Calculated properties

Compound; Space group; System; Method; Remark; Calculated energy band gap [eV]
rhombohedral CdHg₃MgS₅; R3m; at 1.5 GPa; DFT-HSE06; -; 1.06
monoclinic AuBi₃O₆; P2/m; -; DFT-r2SCAN; -; 1.39
TaNb2Ru8Co; Cm; -; DFT-PBEsol; -; 0.00
PbSi4C4Sn; Cm; on the lattice of GeSi4C4Sn; DFT-r2SCAN; -; 0.00
monoclinic LiFeBr₂I₂; C2; -; r2SCAN+rVV10; -; 1.61
monoclinic YAgSe₂; C2/m; under biaxial strain of -3% in the (100) plane; DFT-HSE06; -; 2.34
monoclinic C₄H₇I₂NTe₂; Cc; +3.6% strain along [001], no Poisson relaxation; DFT-PBEsol; -; 1.68
BaLaKS3; Cmcm; -; WC; doubtful: the cell's symmetry or starting geometry may have kept it from a lower structure; 2.19